Simulation summary

oxygen vacancy near the interface of (0001)-oriented Al₀.₂₅Ga₀.₇₅N with Al₂O₃, 3.9 Å from the N-face Al₀.₂₅Ga₀.₇₅N (0001̄) interface (interface 2) into the amorphous Al₂O₃, bonded to 4 Al | TASK (remark: one site in one model; the glass itself may hold the carrier; a lower structure may be missing; the same calculation in HSE06 missed its lab check) | transition level above valence band of Al0.25Ga0.75N (+2/0): 3.66 eV